Calculated properties

Compound  Symmetry  Theory  Result
tetragonal Cs2MnF5  #123  r2SCAN+U  largest spin moment within a sphere 3.29 μB
monoclinic LiGaSeS  #9  r2SCAN  quadrupole coupling size (S) 17.5 MHz; highest NQR line (S) 9.88 MHz
orthorhombic TaVGa  #74  r2SCAN  volume 15.2 Å³/atom
NiRuZnAl  Pmmm  r2SCAN  mean Bader basin volume (Ni) 13.9 Å³; mean Bader basin volume (Ru) 19.7 Å³; mean Bader basin volume (Zn) 10.9 Å³; mean Bader basin volume (Al) 5.6 Å³